First-principles data

When a neutral Y vacancy defect in tetragonal Y2Ge2Bi (P4/mbm) (30-atom cell) is calculated with r2SCAN meta-GGA, the density of states within about 0.4 eV of the Fermi energy is 0.431 states/eV per atom. When Ba2Au4GaGe3 (P-4m2) is calculated with r2SCAN meta-GGA, the a-axis length is 4.624 Å and the lattice constant c is 10.62 Å. We ran HSE06 hybrid DFT on the (1 1 0) facet of tetragonal Mg-Rh-Ni compound Mg4RhNi (P4/mmm) (11.0 Å film) and found that its density of states within about 0.2 eV of the Fermi energy is 0.341 states/eV per atom. We ran HSE12 on tetragonal ordered Sn0.8Ge0.2Te (I4) and found that its computed smallest valence-to-conduction band gap at the same k-point is 0.803 eV. When SnGe3Si9C (Cm) is calculated with r2SCAN meta-GGA, the density of states within about 0.4 eV of the Fermi energy is 0.065 states/eV per atom, the shear modulus (VRH average) is 63.94 GPa, the Hill-averaged Young's modulus is 154.8 GPa, the ΔH_mix relative to Ge4Si9C (Cm) and Sn4Si9C (Cm) is 11.71 meV atom⁻¹, the ν (Hill average) is 0.211 and the vL (polycrystal) is 6.951 km s⁻¹. We ran r2SCAN meta-GGA on a neutral Hf vacancy defect (3-fold site) in monoclinic Hf4SiC2 (P2_1/m) (28-atom cell) and found that its density of states within about 0.4 eV of the Fermi energy is 0.406 states/eV per atom. We ran vdW-DF3-opt2 on the (010) surface of alpha-Rb2Te (Pnma) (11.0 Å film) and found that its EA is 2.1 eV. Experiment gives Rb2Te (phase not stated) an electron affinity of 0.5 eV. We ran HSEsol on the (11-20) surface of ZnSe (R3m) (6.0 Å film) and found that its computed smallest valence-to-conduction band gap at the same k-point is 3.101 eV. As measured, ZnSe (F-43m) has a band gap of 2.7 eV (p-type).